{"compound": "alpha-quartz SiO2", "space_group": "P3221", "system": "Ir on Si's site, charge -3, spin 1, about C1 symmetry, nucleus: O with 2 Si at 1.58 to 1.68 Å, 3.23 Å from the atom with the most spin", "method": "PBEsol on HSE06 geometries", "remark": "the ground state is unsure", "isotropic hyperfine interaction with the oxygen-17 nucleus [MHz]": -8.76, "axial component of the ¹⁷O hyperfine tensor, (A∥ − A_iso)/2 [MHz]": -1.23, "eQV_zz/h at the ¹⁷O nucleus [MHz]": -4.99, "∫(ρ↑ − ρ↓) dV over the atom's Voronoi cell [electrons]": 0.023}
{"compound": "monoclinic HfO2", "space_group": "P2_1/c", "system": "interstitial H atom adjacent to a N-for-O substitution, charge +1, spin 1/2, on the O site with 3 Hf at a mean 2.08 Å, about C1 symmetry, nucleus: O with 4 Hf at 2.16 to 2.30 Å and 1 H at 2.38 Å, 2.87 Å from the atom with the most spin", "method": "PBEsol on HSE06 geometries", "remark": "this charge is never the stable one", "isotropic hyperfine interaction with the oxygen-17 nucleus [MHz]": -2.71, "axial component of the ¹⁷O hyperfine tensor, (A∥ − A_iso)/2 [MHz]": -4.49, "eQV_zz/h at the ¹⁷O nucleus [MHz]": -0.69, "∫(ρ↑ − ρ↓) dV over the atom's Voronoi cell [electrons]": 0.026}
{"compound": "HfZrO4", "space_group": "Pc", "system": "Al on Hf's site, polar orthorhombic phase, Hf and Zr in alternate (001) planes, charge +1, spin 1, about C1 symmetry, nucleus: O with 2 Zr at 2.04 to 2.16 Å and 1 Hf at 2.05 Å, 2.72 Å from the atom with the most spin", "method": "PBEsol on HSE06 geometries", "remark": "a lower, rearranged state exists", "isotropic hyperfine interaction with the oxygen-17 nucleus [MHz]": -4.46, "axial component of the ¹⁷O hyperfine tensor, (A∥ − A_iso)/2 [MHz]": -5.53, "eQV_zz/h at the ¹⁷O nucleus [MHz]": -1.84, "∫(ρ↑ − ρ↓) dV over the atom's Voronoi cell [electrons]": 0.069}
{"compound": "monoclinic ZrO2", "space_group": "P2_1/c", "system": "interstitial H atom, charge 0, spin 1/2, about C1 symmetry, nucleus: O with 4 Zr at 2.15 to 2.24 Å, 2.2 Å from the atom with the most spin", "method": "HSE", "remark": "this charge is never the stable one", "isotropic hyperfine interaction with the oxygen-17 nucleus [MHz]": 0.24, "axial component of the ¹⁷O hyperfine tensor, (A∥ − A_iso)/2 [MHz]": -2.70, "eQV_zz/h at the ¹⁷O nucleus [MHz]": -0.78, "asymmetry of the EFG tensor": 0.51, "∫(ρ↑ − ρ↓) dV over the atom's Voronoi cell [electrons]": 0.036, "p-orbital spin population in the atom's PAW sphere [electrons]": 0.004}